DFT results

r2SCAN shifted to the HSE06 gap predicts that CsRb2VO4 in Pmn21 has an absorption threshold for vertical transitions at α = 1 μm⁻¹ of 5.26 eV, a calculated optical absorption onset relative to E_g of 0.28 eV, an absorption threshold for vertical transitions at α = 10 μm⁻¹ of 5.39 eV, an α_dir(589 nm) of 0.00 per μm and a limiting efficiency of a 0.5-micrometre-thick solar cell based on the direct absorption spectrum of 0.0 %.
r2SCAN+rVV10 shifted to the HSE06 gap predicts that C15H17N5O2 in P-1 has an absorption threshold for vertical transitions at α = 1 μm⁻¹ of 4.65 eV, a calculated optical absorption onset relative to E_g of 0.02 eV, an absorption threshold for vertical transitions at α = 10 μm⁻¹ of 4.80 eV, an α_dir(589 nm) of 0.00 per μm and a limiting efficiency of a 0.5-micrometre-thick solar cell based on the direct absorption spectrum of 0.0 %.
r2SCAN+U shifted to the HSE06 gap gives Hg3VTe2F6 in C2/m an absorption threshold for vertical transitions at α = 1 μm⁻¹ of 3.83 eV, a calculated optical absorption onset relative to E_g of 0.75 eV, an absorption threshold for vertical transitions at α = 10 μm⁻¹ of 4.76 eV, an α_dir(589 nm) of 0.00 per μm and a limiting efficiency of a 0.5-micrometre-thick solar cell based on the direct absorption spectrum of 0.7 %.
r2SCAN shifted to the HSE06 gap gives Li2PrDyO2Se2 in P4mm (remark: 4f levels left out) an absorption threshold for vertical transitions at α = 1 μm⁻¹ of 4.35 eV, a calculated optical absorption onset relative to E_g of 0.87 eV, an absorption threshold for vertical transitions at α = 10 μm⁻¹ of 4.50 eV, an α_dir(589 nm) of 0.00 per μm and a limiting efficiency of a 0.5-micrometre-thick solar cell based on the direct absorption spectrum of 0.3 %.
r2SCAN shifted to the HSE06 gap gives Na2Ca3PbO6 in C2/m an absorption threshold for vertical transitions at α = 1 μm⁻¹ of 3.24 eV, a calculated optical absorption onset relative to E_g of 0.11 eV, an absorption threshold for vertical transitions at α = 10 μm⁻¹ of 3.62 eV, an α_dir(589 nm) of 0.00 per μm and a limiting efficiency of a 0.5-micrometre-thick solar cell based on the direct absorption spectrum of 2.5 %.
r2SCAN+rVV10 shifted to the HSE06 gap gives MgH10As4O16 in P-1 an absorption threshold for vertical transitions at α = 1 μm⁻¹ of 6.42 eV, a calculated optical absorption onset relative to E_g of 0.40 eV, an absorption threshold for vertical transitions at α = 10 μm⁻¹ of 7.10 eV, an α_dir(589 nm) of 0.00 per μm and a limiting efficiency of a 0.5-micrometre-thick solar cell based on the direct absorption spectrum of 0.0 %.
r2SCAN+rVV10 shifted to the HSE06 gap predicts that Sr2CaPbBr8 in P2/m has an absorption threshold for vertical transitions at α = 1 μm⁻¹ of 4.84 eV, a calculated optical absorption onset relative to E_g of 0.26 eV, an absorption threshold for vertical transitions at α = 10 μm⁻¹ of 4.96 eV, an α_dir(589 nm) of 0.00 per μm and a limiting efficiency of a 0.5-micrometre-thick solar cell based on the direct absorption spectrum of 0.0 %.
r2SCAN+U+rVV10 shifted to the HSE06 gap gives CrBrCl in Cm an absorption threshold for vertical transitions at α = 1 μm⁻¹ of 3.29 eV, a calculated optical absorption onset relative to E_g of 0.13 eV, an absorption threshold for vertical transitions at α = 10 μm⁻¹ of 5.64 eV, an α_dir(589 nm) of 0.00 per μm and a limiting efficiency of a 0.5-micrometre-thick solar cell based on the direct absorption spectrum of 1.9 %.